When Mo_{Al} in 2H-AlN (charge -1, spin 2, about C1 symmetry, nucleus: Al with 4 N at 1.86 to 1.91 Å, 3.17 Å from the atom with the most spin) is calculated with HSE06 (remark: the isotropic part lacks core polarization), the isotropic component of the aluminum-27 hyperfine interaction is 6.55 MHz and the ²⁷Al anisotropic hyperfine constant b (A∥ = a + 2b) is 0.51 MHz.